Calculated properties

## amorphous GeSe2, one H2O molecule, at one cell's bottleneck, centred 1.84 Å from the nearest atom of the undisturbed glass, closest contact H to Se 2.30 Å
transition-state theory on r2SCAN+rVV10 results
remark: not checked against measurements; a learned potential made the glass; a lower path may be missing; uncertain by an order of magnitude or more; a real film may be far more permeable
log₁₀[P/(mol m⁻¹ s⁻¹ Pa⁻¹)] (that cell, dilute gas, 200 °C): -15.8
log₁₀[P/(mol m⁻¹ s⁻¹ Pa⁻¹)] (that cell, dilute gas, 400 °C): -15.5

## ZrSiO4 glass, one triplet O2 molecule, at one cell's bottleneck, in a ring of 2 Zr, 3 Si and 5 O atoms, centred 1.89 Å from the nearest atom of the undisturbed glass, closest contact O to O 2.21 Å
transition-state theory on r2SCAN+rVV10 results
remark: not checked against measurements; a learned potential made the glass; the search can miss sites where the gas takes an electron or reacts; uncertain by an order of magnitude or more; a real film may be far more permeable
log₁₀[P/(mol m⁻¹ s⁻¹ Pa⁻¹)] (that cell, dilute gas, 25 °C): -51.2
log₁₀[P/(mol m⁻¹ s⁻¹ Pa⁻¹)] (that cell, dilute gas, 200 °C): -38.1
log₁₀[P/(mol m⁻¹ s⁻¹ Pa⁻¹)] (that cell, dilute gas, 400 °C): -31.4
log₁₀[P/(mol m⁻¹ s⁻¹ Pa⁻¹)] (that cell, dilute gas, 900 °C): -24.5